With r²SCAN+D4, we obtain for Al2Cl2O5Y2 [I4/mmm] a net magnetic moment of 0.00 μB/atom.
Calculations on ScNi2P2 [I4/mmm] with DFT (r2SCAN) yield a net magnetic moment of 0.00 μB/atom.
With DFT (r2SCAN), we obtain for YZr2 [Cmcm] a net magnetic moment of 0.00 μB/atom.
With r²SCAN+rVV10, we obtain for CdI4In2 [P21] a net magnetic moment of 0.00 μB/atom.
Calculations on ClSTl3 [Pnma] with r²SCAN+rVV10 yield a net magnetic moment of 0.00 μB/atom.
With r²SCAN+rVV10, we obtain for Mo3NaTe9 [Cm] a net magnetic moment of 0.00 μB/atom.
Calculations on CaHf2S3Se [Pm] with DFT (r2SCAN) yield a net magnetic moment of 0.00 μB/atom.
With DFT (r2SCAN), we obtain for As4SrY4 [I4/mmm] a net magnetic moment of 0.06 μB/atom.